Task: estimate the r²SCAN+U result for Sr2MnTiO6 [Fm-3m] (600 K).
Answer: size of cubic forces relative to harmonic forces in per cent for classical thermal motion 20, percentage contribution of four-phonon processes to the scattering of heat-carrying phonons 20 and percentage of lattice thermal conductivity from wave-like tunnelling 19

Task: estimate the DFT (r2SCAN) result for YRhO3 [Pnma].
Answer: hole Fröhlich coupling constant 1.56, h⁺ polaron binding energy 75 meV, polaron mass for holes 2.7 m_e and mean LO phonon frequency ω_LO 47 meV

Q: What does r²SCAN+rVV10 give for Rb3Au3Sb2 [R-3m]?
A: The per-axis rms displacement of Rb atoms from equilibrium at 0 K is 0.058 Å, the per-axis rms displacement of Au atoms from equilibrium at 0 K is 0.048 Å and the per-axis rms displacement of Sb atoms from equilibrium at 0 K is 0.043 Å.

Task: estimate the DFT (r2SCAN) result for perovskite YGaO3 [Pnma] (at 600 K).
Answer: phononic part of the thermal conductivity for heat flow along the crystallographic a axis 3.5 W/mK, lattice thermal conductivity κ_l in the b direction 4.0 W/mK and κ_L along c 3.9 W/mK

Q: What does r²SCAN + SOC give for electrons in InGeO3 [P-31m]?
A: The Seebeck coefficient (1e+18 cm⁻³ doping, 300 K) is -322 uV/K, the Seebeck coefficient (1e+19 cm⁻³ doping, 300 K) is -142 uV/K and the Seebeck coefficient (1e+20 cm⁻³ doping, 300 K) is -38 uV/K.

Q: What does HSE06 + SOC give for holes in HfNCl [R-3m]?
A: The Seebeck coefficient (1e+18 cm⁻³ doping, 600 K) is 593 uV/K, the Seebeck coefficient (1e+19 cm⁻³ doping, 600 K) is 396 uV/K, the Seebeck coefficient (1e+20 cm⁻³ doping, 600 K) is 207 uV/K and the Seebeck coefficient (1e+21 cm⁻³ doping, 600 K) is 73 uV/K.

Task: estimate the hybrid DFT (HSE06) result for electrons in Tm(OH)2Cl [P21/m].
Answer: Seebeck coefficient (1e+18 cm⁻³ doping, 900 K) -645 uV/K, Seebeck coefficient (1e+19 cm⁻³ doping, 900 K) -448 uV/K, Seebeck coefficient (1e+20 cm⁻³ doping, 900 K) -256 uV/K and Seebeck coefficient (1e+21 cm⁻³ doping, 900 K) -101 uV/K

Task: estimate the DFT (r2SCAN) result for CaRhIn4 [Pmma].
Answer: Drude plasma frequency in the a direction 3.1 eV, ħω_p,b 4.5 eV and plasma energy along the c axis 3.3 eV

Task: estimate the DFT (r2SCAN) result for KHo(CO3)2 [C2/c].
Answer: electronic dielectric constant 2.69, ε_ionic 4.86, n 1.64, refractive index anisotropy (Δn) 0.124, normal-incidence reflectance below the band gap 0.059 and electronic polarizability volume 11.0 Å³ per formula unit

Task: estimate the HSE06 + SOC result for conduction electrons in CdIn2Se4 (cadmium indium selenide) [I-42m].
Answer: Seebeck coefficient (1e+18 cm⁻³ doping, 300 K) -250 uV/K, Seebeck coefficient (1e+19 cm⁻³ doping, 300 K) -92 uV/K and Seebeck coefficient (1e+20 cm⁻³ doping, 300 K) -25 uV/K

Q: What does r²SCAN + SOC give for holes in Ca2PtO4 [Pbam] (remark: The undoped crystal's own electrons and holes change the coefficient by 10 μV/K or more up to 10¹⁸ per cm³ at 900 K, and the second set's often at heavier doping and lower temperature too. Those values hang on the gap, and on giving electrons and holes the same relaxation time. r2SCAN usually makes a gap too narrow. HSE06 gives these bands a gap of 2.85 eV)?
A: The Seebeck coefficient (1e+18 cm⁻³ doping, 300 K) is 656 uV/K, the Seebeck coefficient (1e+19 cm⁻³ doping, 300 K) is 458 uV/K, the Seebeck coefficient (1e+20 cm⁻³ doping, 300 K) is 264 uV/K and the Seebeck coefficient (1e+21 cm⁻³ doping, 300 K) is 102 uV/K.

Task: estimate the DFT (r2SCAN) result for CuMg5O6 [C2/m] (at 600 K).
Answer: ω at 50% κ_ph accumulation 99 cm⁻¹ and ω at 90% κ_ph accumulation 371 cm⁻¹

Task: estimate the DFT (r2SCAN) result for Hf2(PO4)2(SO4) [Cc].
Answer: electronic dielectric constant 2.69, ε_ionic 4.79, n 1.64, refractive index anisotropy (Δn) 0.024, normal-incidence reflectance below the band gap 0.059 and electronic polarizability volume 22.2 Å³ per formula unit

Task: estimate the DFT (r2SCAN) result for ZrS2 (zirconium disulfide) [Fd-3m] (300 K).
Answer: ω at 50% κ_ph accumulation 41 cm⁻¹ and ω at 90% κ_ph accumulation 83 cm⁻¹

Task: estimate the r²SCAN+rVV10 result for ordered In2Se2.5S0.5 [C2/m].
Answer: atomic volume 25.1 Å3/atom

Task: estimate the PBEsol + SOC result for La3Mg3Pt2Cu [P-62m].
Answer: λ 0.48, percentage of the electron-phonon coupling constant λ from the three lowest branches 18 %, superconducting critical temperature T_c 0.66 K, anisotropic superconducting transition temperature 0.69 K, T_c^McMillan 0.75 K and T_c^AD 0.77 K